Crystal  Case  Theory  Effective coordination of Nd atoms  d_mean(Nd), bond length [angstrom]  Effective coordination of Hf atoms  d_mean(Hf), bond length [angstrom]  Effective coordination of O atoms  d_mean(O), bond length [angstrom]
polar orthorhombic HfO2 (space group 29) with cation-site Nd at 6.25% and compensating O vacancies on 1.56% of the O sublattice  on a (111) polar-phase template at -2% epitaxial strain, in its own energetically favored orientation, one Hf30Nd2O63 quasirandom configuration  r²SCAN+rVV10  6.8  2.352  6.6  2.115  3.3  2.119